Calculated properties

r²SCAN+rVV10 on rev-vdW-DF2 geometries run on clean tantalum (110) surface, ordered monolayer of the phosphonic acid C6H6F9O3P (R-PO(OH)2 → RPO3H* + ½ H2, R = 1H,1H,2H,2H-perfluorohexyl), 3.72 molecules per nm², 2 per cell (remark: this kind of calculation missed its lab check; such changes were mostly too negative) finished: work function difference (coated minus uncoated) = -0.57 eV
r²SCAN+rVV10 on rev-vdW-DF2 geometries run on clean rhodium (111) surface, ordered monolayer of the thiol C6H6S (R-SH → RS* + ½ H2, R = phenyl), 3.22 molecules per nm², 1 per cell (remark: this kind of calculation missed its lab check; such changes were mostly too negative) finished: work function difference (coated minus uncoated) = -1.55 eV
BEEF-vdW on rev-vdW-DF2 geometries run on bare monoclinic WO3(001), ordered monolayer of the thiol C11H25NS (R-SH → RS* + H*, R = 11-aminoundecyl, H* on a surface anion), 1.84 molecules per nm², 1 per cell (remark: this kind of calculation missed its lab check; such changes were mostly too negative; protons moved, so the layer isn't quite the equation's product) finished: work function shift ΔΦ on coating (vacuum-level step, excluding band bending) = -1.59 eV
optB88-vdW on rev-vdW-DF2 geometries run on uncoated MgO(100) substrate, ordered monolayer of the alcohol C10H5F17O (R-OH → RO* + H*, R = 1H,1H,2H,2H-perfluorodecyl, H* on a surface anion), 2.84 molecules per nm², 1 per cell (remark: this kind of calculation missed its lab check; such changes were mostly too negative; protons moved, so the layer isn't quite the equation's product) finished: work function shift ΔΦ on coating (vacuum-level step, excluding band bending) = 0.09 eV